A15 Cr<sub>3</sub>Si, (111) plane strained biaxially by -3%, remaining dimensions unchanged / DFT-r2SCAN / calculated VBM–CBM gap 0.0 eV; vs measured: unstrained Cr3Si (A15, Pm-3n): band gap = 0 eV (metallic, no gap)
CaHg<sub>2</sub>S<sub>4</sub>Zn (space group P3m1) / DFT-PBEsol (remark: doubtful) / lattice thermal conductivity κ<sub>L</sub> along c at 300 K 0.491 W/(m·K)